Simulation summary

Task: estimate the B2GP-PLYP-D3(BJ)//ωB97X-D3(BJ) result for the gas-phase ion-pair formation e⁻ + InMe3 → InMe2⁺ + CH3⁻ + e⁻ (remark: not checked against measurements).
Answer: thermodynamic threshold (T = 0 K) 8.46 eV

Q: What does PBE0-D3(BJ)//ωB97X-D3(BJ) give for dissociative electron capture by W(PF₃)₂ in the gas phase giving W(PF₃) + PF₃⁻ (remark: not checked against measurements; a ground state's spin is unsure)?
A: The thermodynamic threshold (T = 0 K) is 1.95 eV.

Task: estimate the PBE0-D3(BJ)//ωB97X-D3(BJ) result for the gas-phase dissociative ionization e⁻ + VOCl3 → VOCl2 + Cl⁺ + 2 e⁻ (remark: not checked against measurements).
Answer: thermodynamic threshold (T = 0 K) 16.19 eV

Q: What does ωB97M-V//ωB97X-D3(BJ) give for the gas-phase dissociative electron attachment e⁻ + SiHMe(OEt) → SiHMe⁻ + OEt (remark: not checked against measurements; a structure keeps a stray imaginary mode)?
A: The thermodynamic threshold (T = 0 K) is 2.98 eV.

Q: What does CCSD(T)//ωB97X-D3(BJ) give for the gas-phase dissociative ionization e⁻ + Co(O)H2 → CoH2⁺ (rearranged) + O + 2 e⁻ (remark: not checked against measurements; some of this molecule's thresholds have a large triples correction; spin-contaminated; a species has a lower, rearranged form; the neutral has a lower form)?
A: The thermodynamic threshold (T = 0 K) is 10.81 eV.

Task: estimate the PBE0-D3(BJ)//ωB97X-D3(BJ) result for the gas-phase EI fragmentation pathway MoF(NH₂) + e⁻ → Mo(NH₂) + F⁺ + 2e⁻ (remark: not checked against measurements; a structure keeps a stray imaginary mode).
Answer: thermodynamic threshold (T = 0 K) 22.89 eV

Q: What does PBE0-D3(BJ)//ωB97X-D3(BJ) give for electron-attachment-induced CO loss from gas-phase Co(CO)(NO)(PF₃) giving Co(NO)(PF₃)⁻ (remark: not checked against measurements)?
A: The thermodynamic threshold (T = 0 K) is -0.01 eV.

Q: What does PBE0-D3(BJ)//ωB97X-D3(BJ) give for the gas-phase dissociative electron attachment e⁻ + TaCl3(OEt) → TaCl2(OEt)⁻ + Cl (remark: not checked against measurements)?
A: The thermodynamic threshold (T = 0 K) is 3.64 eV.

Q: What does PBE0-D3(BJ)//ωB97X-D3(BJ) give for the electron-attachment-induced cleavage of vapor-phase MoO₂(NH₂) into neutral MoO(NH₂) and the atomic oxygen anion (remark: not checked against measurements)?
A: The thermodynamic threshold (T = 0 K) is 5.01 eV.

Task: estimate the CCSD(T)//ωB97X-D3(BJ) result for the gas-phase dissociative ionization e⁻ + CHCl2Br → CHClBr + Cl⁺ + 2 e⁻.
Answer: thermodynamic threshold (T = 0 K) 16.05 eV

Q: What does PBE0-D3(BJ)//ωB97X-D3(BJ) give for the gas-phase dissociative electron attachment e⁻ + SiCl3(acac) → SiCl3 + acac⁻ (acac: acetylacetonato) (remark: not checked against measurements)?
A: The thermodynamic threshold (T = 0 K) is 1.29 eV.

Q: What does ωB97M-V//ωB97X-D3(BJ) give for the gas-phase dissociative electron attachment e⁻ + SiMe2Br → SiMeBr + CH3⁻ (remark: not checked against measurements)?
A: The thermodynamic threshold (T = 0 K) is 2.23 eV.

Task: estimate the B2GP-PLYP-D3(BJ)//ωB97X-D3(BJ) result for the gas-phase dissociative ionization e⁻ + GeCl3(NCO) → GeCl3⁺ + NCO + 2 e⁻ (remark: not checked against measurements).
Answer: thermodynamic threshold (T = 0 K) 12.50 eV

Task: estimate the CCSD(T)//ωB97X-D3(BJ) result for the GaI⁺ + F + 2e⁻ channel in electron ionization of gaseous GaFI (remark: not checked against measurements).
Answer: thermodynamic threshold (T = 0 K) 12.36 eV

Task: estimate the B2GP-PLYP-D3(BJ)//ωB97X-D3(BJ) result for the Sn(OH)₃⁺ + F + 2e⁻ channel in electron ionization of gaseous SnF(OH)₃ (remark: not checked against measurements).
Answer: thermodynamic threshold (T = 0 K) 12.82 eV

Q: What does CCSD(T)//ωB97X-D3(BJ) give for the gas-phase dissociative ionization e⁻ + GaHI → GaI⁺ + H + 2 e⁻ (remark: not checked against measurements)?
A: The thermodynamic threshold (T = 0 K) is 10.13 eV.

Task: estimate the PBE0-D3(BJ)//ωB97X-D3(BJ) result for the B(NH₂)₂⁺ + H + 2e⁻ channel in electron ionization of gaseous BH(NH₂)₂ (remark: not checked against measurements).
Answer: thermodynamic threshold (T = 0 K) 10.26 eV

Task: estimate the r2SCAN-D4//ωB97X-D3(BJ) result for the process BiO(g) + e⁻ → Bi(g) + O⁺(g) + 2e⁻ (remark: not checked against measurements).
Answer: thermodynamic threshold (T = 0 K) 17.36 eV

Task: estimate the ωB97M-V//ωB97X-D3(BJ) result for the gas-phase dissociative ionization e⁻ + GeCl3(NEt2) → GeCl2(NEt2)⁺ + Cl + 2 e⁻ (remark: not checked against measurements).
Answer: thermodynamic threshold (T = 0 K) 11.00 eV

Task: estimate the CCSD(T)//ωB97X-D3(BJ) result for the gas-phase dissociative ionization e⁻ + SbEt → Sb⁺ + C2H5 + 2 e⁻ (remark: not checked against measurements; an atom's spin-orbit lowering may be too small).
Answer: thermodynamic threshold (T = 0 K) 10.54 eV

Q: What does B2GP-PLYP-D3(BJ)//ωB97X-D3(BJ) give for electron-attachment-induced OH loss from gas-phase TiF₂(OH)₂ giving TiF₂(OH)⁻ (remark: not checked against measurements)?
A: The thermodynamic threshold (T = 0 K) is 3.97 eV.

Task: estimate the ωB97M-V//ωB97X-D3(BJ) result for the gas-phase dissociative ionization e⁻ + ZnCl2(OMe2) → ZnCl(OMe2) + Cl⁺ + 2 e⁻ (remark: not checked against measurements).
Answer: thermodynamic threshold (T = 0 K) 17.66 eV

Task: estimate the ωB97M-V//ωB97X-D3(BJ) result for the gas-phase dissociative electron attachment e⁻ + B(CF3)Cl2 → B(CF3)Cl + Cl⁻ (remark: not checked against measurements).
Answer: thermodynamic threshold (T = 0 K) 1.74 eV

Q: What does B2GP-PLYP-D3(BJ)//ωB97X-D3(BJ) give for the gas-phase dissociative ionization e⁻ + GeH(NH2)2 → GeH(NH2)⁺ + NH2 + 2 e⁻ (remark: not checked against measurements)?
A: The thermodynamic threshold (T = 0 K) is 10.50 eV.

Task: estimate the PBE0-D3(BJ)//ωB97X-D3(BJ) result for gas-phase negative ion formation via e⁻ + MoO₂Br₂ → MoOBr₂⁻ + O (remark: not checked against measurements).
Answer: thermodynamic threshold (T = 0 K) 3.78 eV

Task: estimate the PBE0-D3(BJ)//ωB97X-D3(BJ) result for the gas-phase dissociative electron attachment e⁻ + HMe-amd → CH3NHCNCH3 + CH3⁻ (parent molecule: N,N'-dimethylacetamidine) (remark: not checked against measurements).
Answer: thermodynamic threshold (T = 0 K) 3.77 eV

Q: What does CCSD(T)//ωB97X-D3(BJ) give for the electron-induced heterolytic cleavage SiH₂(AsH₃) → SiH(AsH₃)⁺ + H⁻ in the gas phase (remark: not checked against measurements)?
A: The thermodynamic threshold (T = 0 K) is 9.32 eV.

Q: What does PBE0-D3(BJ)//ωB97X-D3(BJ) give for the gas-phase EI fragmentation pathway TiCl₂(NH₂) + e⁻ → TiCl(NH₂) + Cl⁺ + 2e⁻ (remark: not checked against measurements)?
A: The thermodynamic threshold (T = 0 K) is 17.78 eV.

Task: estimate the r2SCAN-D4//ωB97X-D3(BJ) result for the gas-phase dissociative electron attachment e⁻ + [Al(NMe2)3]2 → Al(NMe2)3⁻ + Al(NMe2)3 (remark: not checked against measurements).
Answer: thermodynamic threshold (T = 0 K) 2.00 eV

Task: estimate the ωB97M-V//ωB97X-D3(BJ) result for the gas-phase dissociative ionization e⁻ + Nb(vinyl)F4 → Nb(vinyl)F3 + F⁺ + 2 e⁻ (remark: not checked against measurements).
Answer: thermodynamic threshold (T = 0 K) 22.70 eV

Q: What does ωB97M-V//ωB97X-D3(BJ) give for the gas-phase dissociative ionization e⁻ + InMe(SMe) → In(SMe)⁺ + CH3 + 2 e⁻ (remark: not checked against measurements)?
A: The thermodynamic threshold (T = 0 K) is 8.77 eV.

Q: What does PBE0-D3(BJ)//ωB97X-D3(BJ) give for the gas-phase dissociative ionization e⁻ + c-C5H10 → C5H9⁺ (SMILES [CH]1CCCC1) + H + 2 e⁻ (parent molecule: cyclopentane)?
A: The thermodynamic threshold (T = 0 K) is 11.01 eV.